Simulation summary

- Fe grain-boundary diffusion in fcc Cu along the Σ5 (210)[001] symmetric tilt boundary: r2SCAN (remark: this method missed its lab check; may depend on the cell's width) migration energy of the Fe–vacancy pair on Cu sites along [001] 0.51 eV, migration energy of the Fe–vacancy pair on Cu sites along [1-20] 0.53 eV, energy barrier for Fe interstitial or interstitialcy migration along [1-20] 1.09 eV